CoNi3Se2S2 [P-42m], 2:2 superlattice
functional: HSE06
remark: doubtful
net spin moment: 0.13 Bohr magnetons per atom

HfZrCu2Ga2 [P-3m1], 1 + 1 superlattice
functional: LDA
cell volume per atom: 15.5 A^3/atom

Ag2SiSSe2 [Cmc21]
functional: r2SCAN
median optical transition energy: 5.172 eV

HfZrSe2Te2 [P-3m1], 2:2 superlattice
functional: BEEF-vdW
electronic density of states near the Fermi level (within about 0.4 eV): 0.247 states/eV per atom

Ti2Pb [Cmcm]
functional: HSE06
electronic density of states near the Fermi level (within about 0.4 eV): 0.793 states/eV per atom

InGaAsSb [P2221]
functional: SevenNet-0 (machine-learned potential)
cell volume per atom: 29.8 A^3/atom

TaPd2Ni [I4/mmm]
functional: PBEsol
optical reflectance for 589 nm light: 57.32 %
refractive index n (λ = 589 nm): 4.963
imaginary refractive index (589 nm): 3.310
refractive index n (λ = 193 nm): 1.299
imaginary refractive index (193 nm): 2.373

ZrTl3Cd3 [R3m], 2 + 2 superlattice
functional: HSE06
cell volume per atom: 25.6 A^3/atom

Ba2Sr2Hg3Ga [Pm], 2 + 2 superlattice
functional: r2SCAN+D3(BJ)-ATM
cell volume per atom: 33.8 A^3/atom

VPdIr2Pt2 [C2/m], 1:1 superlattice
functional: LDA
remark: doubtful: it includes the strain energy of another functional's geometry
formation energy per atom: -0.16 eV/atom

BaSrNi6 [R-3m], 2:2 superlattice
functional: PBEsol
calculated density: 6.611 g cm⁻³
average nearest-neighbor distance: 2.467 Å
unit-cell edge length a: 4.040 Å
unit-cell edge length c: 61.52 Å

AuAl [P21/m]
functional: r2SCAN-L
calculated band gap E_g: 0.00 eV
experimental value: band gap 0 eV (monoclinic B31, metallic, no gap)

AgGaSeS [P-4m2], 2:2 superlattice
functional: r2SCAN
elastic constant C44: 22.81 GPa
Poisson's ratio ν_H in the Hill approximation: 0.358
polycrystalline P-wave velocity: 4.160 km s⁻¹
isotropic aggregate V_S: 1.957 km s⁻¹
Debye characteristic temperature from elastic data: 230.3 K

Sb2S2Te, isolated sheet, parallel-stacked bilayer, S on top of Sb
functional: PET-OMAD-S+D3(BJ) (machine-learned potential)
interlayer binding energy of the bilayer: 0.572 J m-2

LN-type zinc metatitanate
functional: HSEsol
calculated band gap E_g: 4.55 eV
experimental value: ZnTiO3 (R-3): band gap 3.1 eV

HgGeSb2 [I-42d]
functional: r2SCAN
cell volume per atom: 31.5 A^3/atom

MoWIrCo [P4/mmm], 2:2 superlattice
functional: PBEsol
calculated band gap E_g: 0.00 eV

Y6AsPTe4 [P21/m], 2 + 2 superlattice
functional: PBEsol
electronic density of states near the Fermi level (within about 0.4 eV): 0.477 states/eV per atom

NaLiTi2S4 [P2/m], 1:1 superlattice
functional: mBEEF
calculated band gap E_g: 0.00 eV

FeCo2Ir2ZnGa2 [P4mm], 1 + 1 superlattice
functional: HSE06
remark: doubtful: it includes the strain energy of another functional's geometry
formation energy per atom: -0.38 eV/atom

Y3PTe2 [P-3m1]
functional: r2SCAN
formation energy per atom: -1.71 eV/atom

ZrTiSe4 [C2/m]
functional: AM05
electronic density of states near the Fermi level (within about 0.4 eV): 0.281 states/eV per atom

La4Se3S3 [P-1], 2:2 superlattice
functional: r2SCAN
absorption edge at α = 10 μm⁻¹: 2.804 eV
optical reflectance for 589 nm light: 24.38 %
refractive index n (λ = 589 nm): 2.947
imaginary refractive index (589 nm): 0.091
refractive index n (λ = 193 nm): 2.010
imaginary refractive index (193 nm): 2.005

Ag4InGa [Amm2], 1 + 1 superlattice
functional: r2SCAN
average nearest-neighbor distance around Ga (CN = 12): 2.939 Å